Calculated properties

At the PBEsol on r2SCAN+rVV10 geometries level, a free-standing (111) film of 6 cation layers cut from monoclinic (P21/c) ZrO2 (bare, doped with 2 La for Zr and 1 O vacancy per 49 Å² cell, dopants in the second cation layer) (remark: not checked against measurements) shows a La doping energy ΔE with uptake of La2O3 (hexagonal) and release of ZrO2 (monoclinic) of 0.073 eV per La and a vacuum-level offset of the doped film minus that of the undoped film (dopant-side face relative to the opposite face) of -0.58 eV.

At the r2SCAN+rVV10 level, a vacuum-separated Hf0.5Zr0.5O2 (001) slab containing 6 cation layers and constructed from the monoclinic structure (space group P21/c) (layer-ordered Hf/Zr, (2×1) surface cell, no adsorbates, 2 La on Hf sites with 1 O vacancy per 53 Å² cell, dopants one cation layer below the surface on the face with the lower pre-doping vacuum level) (remark: not checked against measurements; the doped film is only metastable) shows a La doping energy ΔE with uptake of La2O3 (hexagonal) and release of HfO2 (monoclinic) of 0.457 eV per La and a vacuum-level offset relative to its undoped value (high-E_vac face minus low-E_vac face, labelled prior to doping) of 0.82 eV.